DFT results

According to r2SCAN meta-GGA, Cu1 In1 O8 W2 in C2/c has a rms displacement at 298 K (Cu, a) of 0.101 Å, a rms displacement at 298 K (Cu, b) of 0.118 Å, a rms displacement at 298 K (Cu, c) of 0.086 Å, a rms displacement at 298 K (In, a) of 0.066 Å, a rms displacement at 298 K (In, b) of 0.074 Å and a rms displacement at 298 K (In, c) of 0.073 Å. At the r²SCAN+rVV10 level, ordered InAs0.75P0.25 in Pmm2 (at T = 600 K) shows a lattice thermal conductivity of 11 W/(m K), an isotopically pure lattice thermal conductivity of 11 W/(m K), a lattice thermal conductivity in 100 nm grains of 3.9 W/(m K), a lattice thermal diffusivity of 7.1 mm²/s, an isochoric heat capacity of 1.49 MJ/(m³ K) and a heat capacity weighted anharmonic linewidth percent of frequency of 2.2. According to r2SCAN meta-GGA, MgGeF6 in R-3 has a nearest neighbours (Ge–F) of 1.80 Å and a nearest neighbours (Mg–F) of 1.98 Å. According to r2SCAN meta-GGA, ordered Ga0.2Al0.8P in Imm2 has a highest phonon frequency of 492 cm-1, a highest longitudinal phonon frequency at gamma of 492 cm-1, a mean phonon frequency of 297 cm-1, a Debye temperature of the mean phonon frequency of 570 K, a widest phonon gap of 13 cm-1 and a zero point energy of 55.2 meV/atom. At the HSE06 + SOC level, n-type conduction in Mg1 O6 Y2 Zr1 in P21/c shows a Seebeck coefficient at 900 K (doping 1e+18 per cm³) of -705 μV/K, a Seebeck coefficient at 900 K (doping 1e+19 per cm³) of -507 μV/K, a Seebeck coefficient at 900 K (doping 1e+20 per cm³) of -312 μV/K and a Seebeck coefficient at 900 K (doping 1e+21 per cm³) of -143 μV/K. According to HSE06 + SOC, n-type conduction in Bi2 O6 S1 in C2/c has a Seebeck coefficient at 300 K (doping 1e+18 per cm³) of -536 μV/K, a Seebeck coefficient at 300 K (doping 1e+19 per cm³) of -340 μV/K, a Seebeck coefficient at 300 K (doping 1e+20 per cm³) of -160 μV/K and a Seebeck coefficient at 300 K (doping 1e+21 per cm³) of -65 μV/K. At the r2SCAN meta-GGA level, Ag1 Bi1 F2 O1 in Cmcm (at T = 300 K) shows a frequency below which heat is carried (50%) of 43 cm-1 and a frequency below which heat is carried (90%) of 203 cm-1. According to r²SCAN + SOC, Ag2 In2 S3 Te1 in C2 (remark: The undoped crystal's own electrons and holes change the coefficient by 10 μV/K or more up to 10¹⁹ per cm³ at 900 K, and the second set's often at heavier doping and lower temperature too. Those values hang on the gap, and on giving electrons and holes the same relaxation time. r2SCAN usually makes a gap too narrow. HSE06 gives these bands a gap of 1.29 eV) has a undoped Seebeck coefficient (best conducting, 600 K) of -476 μV/K, a undoped Seebeck coefficient (best conducting, 900 K) of -351 μV/K, a undoped Seebeck coefficient (second, 600 K) of -520 μV/K, a undoped Seebeck coefficient (second, 900 K) of -360 μV/K, a undoped Seebeck coefficient (third, 600 K) of -510 μV/K and a undoped Seebeck coefficient (third, 900 K) of -352 μV/K.